DFT results

Calculations on SnSe, doped with 10^18.85 cm⁻³ Na, grown at 700 °C with anion share 1 with VASP (PBEsol with hybrid band edges) yield a log10 of the hole concentration in cm⁻³ of 19.77, a compensating charge density (log10 of the value in cm⁻³) of 15.96 and a supersaturation (μ − μ_sat) of -0.487 eV.